Computed values

a ferroelectric Pca2_1 Hf₀.₅Zr₀.₅O₂(001) film sandwiched between Ti-terminated TiN(111) electrodes under short-circuit conditions (8 cation planes thick, ordered alloy, rock-salt TiN strained to fit the film, abrupt single-domain model, polarization counted from cubic fluorite, with Zr in place of all the outermost cations at its top interface, polarized toward the top interface, at the interface that the polarization points away from) was studied in r2SCAN+rVV10 (remark: not checked against measurements), where its number of contacts per unit area between film Hf and electrode Ti atoms equals 12.6 per nm², its length of the shortest contact between hafnium in the film and titanium in the electrode equals 2.92 Å and its average Hf–Ti contact length (Hf in the film, Ti in the electrode) equals 3.39 Å.